Calculated properties

crystal & symmetry & method & result \\
\hline
Li₃YN₂ & Ia3̄, No. 206 & r²SCAN & calculated bandgap energy 2.51 eV \\
TiOBrF(010) & Cmcm, No. 63 & r2SCAN+rVV10 & ionization energy 7.45 eV \\